crystal, system, functional, result
gaseous SiH2Br2⁺, "doublet, cation of: dibromosilane", ωB97X-D3(BJ), zero-point energy E_ZP 0.525 eV; smallest harmonic wavenumber 158 cm-1; ω_max (harmonic) 2386 cm-1
gaseous Ta(NEt)Cl3⁺, "doublet, cation of: trichloro(ethylimido)tantalum", ωB97X-D3(BJ), zero-point energy E_ZP 1.973 eV
gaseous NO2⁻, "singlet, anion of: nitrogen dioxide", ωB97X-D3(BJ), zero-point energy E_ZP 0.222 eV
gaseous Si2F6, name: hexafluorodisilane, ωB97X-D3(BJ), zero-point energy E_ZP 0.543 eV; smallest harmonic wavenumber 46 cm-1; ω_max (harmonic) 990 cm-1
gaseous Cu(CNMe)⁻, "singlet, in loosely held pieces, anion of: (methyl isocyanide)copper", ωB97X-D3(BJ), zero-point energy E_ZP 1.244 eV; smallest harmonic wavenumber 43 cm-1; ω_max (harmonic) 3194 cm-1
gaseous Zn(CF3)⁻, "singlet, anion of: (trifluoromethyl)zinc", ωB97X-D3(BJ), zero-point energy E_ZP 0.307 eV; smallest harmonic wavenumber 105 cm-1; ω_max (harmonic) 1104 cm-1
gaseous tBuNHNH2⁺, "doublet, cation of: tert-butylhydrazine", ωB97X-D3(BJ), zero-point energy E_ZP 4.527 eV
gaseous Sn(O)Me⁺, "singlet, rearranged, cation of: methyloxotin", ωB97X-D3(BJ), zero-point energy E_ZP 1.127 eV; smallest harmonic wavenumber 101 cm-1; ω_max (harmonic) 3185 cm-1
gaseous RuCpH(CO)⁺, "doublet, cation of: carbonyl(cyclopentadienyl)hydridoruthenium", ωB97X-D3(BJ), zero-point energy E_ZP 2.779 eV
gaseous PH2Ph⁺, "doublet, cation of: phenylphosphine", ωB97X-D3(BJ), zero-point energy E_ZP 2.981 eV
gaseous GeH2FCl⁻, "doublet, anion of: chlorofluorogermane", ωB97X-D3(BJ), zero-point energy E_ZP 0.465 eV; smallest harmonic wavenumber 134 cm-1; ω_max (harmonic) 2054 cm-1
gaseous Hf(OtBu)2, name: bis(tert-butoxo)hafnium, ωB97X-D3(BJ), zero-point energy E_ZP 6.863 eV